SG4 run on TaTiSi4 in C2/m, monoclinic finished: electronic density of states near the Fermi level (within about 0.2 eV) = 0.485 states/eV per atom